We ran DD-PBE0 on AlB4N5 [R3m] (+1% biaxial strain in the (0001) plane) and found that its calculated band gap is 4.8 eV. When ordered ZnS0.8Te0.2 [P3m1] (-3% uniaxial strain along [1-100]) is calculated with HSE06 hybrid DFT, the calculated band gap is 0.9 eV. When BrCl3Ge2Y4 [Cm] is calculated with HSE06+D3(BJ), the calculated band gap is 0.4 eV. We ran LDA (VWN) on O2P2Te [I4/mmm] and found that its calculated band gap is 0.0 eV. We ran HSE06 hybrid DFT on Ag8CuNi [Cmmm] (-3% biaxial strain in the (001) plane) and found that its calculated band gap is 0.0 eV. When NbW2S4Te2 [Cm] (at 4.5 GPa) is calculated with r²SCAN+D3(BJ), the calculated band gap is 0.0 eV. When AsCa2PS6 [R3] is calculated with HSE06+D3, the calculated band gap is 3.5 eV. When Al3As3GaP [Amm2] (+3% biaxial strain in the (001) plane, other dimensions held) is calculated with M05-2X, the calculated band gap is 3.8 eV. When Cd2MgO7Zn4 [Cm] (+1% biaxial strain in the (001) plane) is calculated with optB88-vdW, the calculated band gap is 0.7 eV. We ran HSE06 hybrid DFT on AlRu2Si [Fm-3m] (-0.5% uniaxial strain along [110]) and found that its calculated band gap is 0.0 eV. When PS3Sb2Sc6 [C2/m] (on the lattice of Sc6As2PS3) is calculated with DFT-LDA, the calculated band gap is 0.0 eV. When W4S3Se5 [P3m1] (+2.4% biaxial strain in the (0001) plane) is calculated with HSE06+D3(BJ), the calculated band gap is 0.5 eV. We ran DFT (PBEsol) on Ge6STe5 [C2/m] and found that its calculated band gap is 0.3 eV. When AsAu2Cs3KP [Pm] (-1% biaxial strain in the (001) plane) is calculated with DD-r²SCANH, the calculated band gap is 1.7 eV. We ran RS-DDH on silver aluminum selenide [P-4m2] (-0.75% biaxial strain in the (001) plane) and found that its calculated band gap is 1.8 eV. In experiments on unstrained AgAlSe2 (chalcopyrite, I-42d), the band gap is 2.55 eV. When AlF6Y [Fm-3m] is calculated with HSE06 hybrid DFT, the calculated band gap is 9.6 eV.